Calculations on the Re(0001)/1L SnSe junction with r2SCAN+rVV10 with HSE06 band edges (remark: the sheet didn't stay whole; this method failed a lab check: a barrier's change between two contacts, against spectra) yield an electron barrier of 0.78 eV and a hole barrier of 0.765 eV. With r2SCAN+rVV10 with HSE06 band edges, we obtain for the ZrC(100)/1L MoTe$_{2}$ junction (remark: this method failed a lab check: a barrier's change between two contacts, against spectra) an electron barrier of 0.347 eV and a hole barrier of 1.029 eV.